Simulation summary

Q: What does r²SCAN give for an O atom (bonded to 2 Ga and 1 Zn; 3.05 Å from the defect) at interstitial H (charge -1; as H on metal; nearest metals Zn at 1.7 Å, Zn at 1.8 Å, Zn at 3.5 Å, Ga at 3.6 Å and In at 3.7 Å) in underdense amorphous InGaZnO4 of density 5.24 g/cm³ (remark: such values missed their lab check; a learned potential made the glass; usually not the lowest form at this charge; includes a lasting rearrangement of the glass)?
A: The electric quadrupole coupling constant C_Q of the O-17 nucleus is 3.81 MHz and the asymmetry parameter η of the electric field gradient tensor is 0.66.